Computed values

Calculations on the complex formed by a Ge substitutional on Al and an O substitutional on N in wurtzite AlN (P6$_{3}$mc) (charge +1, spin 1/2, about Cs symmetry, nucleus: Al with 4 N at 1.87 to 1.90 Å, 3.09 Å from the atom with the most spin, mean of 2 alike) with HSE06 (remark: this charge is never the stable one; the sign means little, as η is near 1) yield an e²qQ/h of ²⁷Al of -3.05 MHz and a quadrupole asymmetry parameter of 0.99.